When the initial uptake of Mo(CO)6 after the inhibitor butyltrihydroxysilane (100 Pa; a full layer wherever it stays) on W(110) (bare) against a-Si3N4 terminated by NH2 at 4.3 per nm² and NH at 4.3 per nm² (precursor pressure of 10 Pa) is calculated with transition-state theory on rev-vdW-DF2//r²SCAN+rVV10 (no better than guessing on published processes) (remark: this method missed its lab check on sticking probabilities; first steps on ideal surfaces, not a film's selectivity; one patch of a glass that a learned potential made; the slab has a lower form; this approach missed its lab check on selectivity; uptake on Si3N4 is rough; uptake on W(110) may be too low), the log10 of the uptake rate on W(110) over that on Si3N4 (150 °C) is -34.9, the log10 of the uptake rate on W(110) over that on Si3N4 (250 °C) is -28.7 and the log10 of the uptake rate on W(110) over that on Si3N4 (350 °C) is -24.4.